compound & symmetry & functional & incompressibility [GPa] \\
\hline
NaLa5Te8 & I-4 & DFT-r2SCAN & 46 \\